{"compound": "Li2SiWO6", "space_group": "R-3", "system": "R-3 atomic arrangement with 0% mixed pairs", "method": "revTPSS", "remark": "doubtful: it includes the strain energy of another functional's geometry", "enthalpy of formation [eV/atom]": -2.10}
{"compound": "Nb7Ni", "space_group": "Im-3m", "system": "on the lattice of V7Ni", "method": "PET-OMat-S (machine-learned potential)", "bulk elastic modulus [GPa]": 529}